DFT-r2SCAN run on Si3B2N6 (space group No. 167) finished: crystal density = 3.07 g/cc, ΔE vs. competing phases = 629 meV per atom, cohesive energy E_c = 5.70 eV per atom
r2SCAN+U+rVV10 run on CoMoF7 (space group Cmmm) finished: crystal density = 4.46 g/cc, ΔE vs. competing phases = 169 meV per atom
DFT-r2SCAN run on Na2SnOsO6 (space group C2/m) finished: enthalpy of formation = -1.55 eV per atom
DFT-r2SCAN run on Ga6Zn2Rh7Co4Ge (space group No. 123) finished: B_0 = 192 GPa
r2SCAN+rVV10 run on niobium aluminum carbide (NbAl2C3) (space group No. 166) finished: crystal density = 4.50 g/cc, ΔE vs. competing phases = 83 meV per atom, cohesive energy E_c = 6.50 eV per atom, DOS at the Fermi level = 0.13 per eV per atom
r2SCAN+rVV10 run on copper nickel selenide (CuNi4Se5) (space group No. 59) finished: cell volume per atom = 16.6 A^3/atom
r2SCAN+rVV10 run on LaInGa2O6 (space group C2/c) finished: total magnetic moment per atom = 0.00 μ_B/atom
r2SCAN+rVV10 run on hafnium ruthenium selenide (HfRu2Se6) (space group No. 156) finished: total magnetic moment per atom = 0.00 μ_B/atom